DFT results

MgCd2S3 [I-4m2] (+0.5% uniaxial strain along [001]) was studied in GLLB-SC, where its calculated smallest valence-to-conduction band gap at the same k-point equals 3.256 eV.
Within r2SCAN, potassium silver carbide (KAgC2) [P4/mmm] (-2.25% (110) biaxial strain) is found to have a mean atomic volume of 23.0 Å^3/atom.
magnesium zinc selenide (MgZn2Se3) [Imm2] was studied in PBEsol, where its formation energy equals -0.84 eV per atom.
Within r2SCAN, intermetallic Mg6LaSc [P4/mmm] is found to have an electron-phonon resistivity at 300 K of 20.9 μΩ-cm.
cerium aluminum nitride (Ce3AlN) [Pm-3m] was studied in PBEsol, where its lattice constant a equals 4.789 Å, its density equals 6.976 g/cm3 and its mean NN distance equals 2.593 Å. When it is measured, a = 5.008 Å (cubic, nitrogen-deficient).
Within r2SCAN, TaTiMo2 [C2/m] is found to have a density of 10.72 g/cm3, a mean NN distance of 2.710 Å, a lattice constant a of 5.657 Å, a b-axis lattice constant of 8.757 Å, a lattice constant c of 2.820 Å and a cell angle beta (conventional cell) of 111.1 °.
sodium bismuth telluride (NaBiTe2) [R3m] was studied in PET-MAD-S 1.6 (machine-learned potential), where its single-crystal elastic constant C44 equals 6.41 GPa, its VRH Poisson's ratio equals 0.324, its vL (polycrystal) equals 2.666 km/s, its isotropic aggregate VS equals 1.359 km/s and its Debye temperature derived from elastic moduli equals 140.3 K.
intermetallic SrRhGa [P4/nmm] was studied in PBEsol+DMFT, where its largest long-lived d-shell local moment in the paramagnetic state equals 0.000 Bohr magnetons, its largest instantaneous d-shell magnetic moment equals 1.111 Bohr magnetons and its quasiparticle mass enhancement equals 1.030.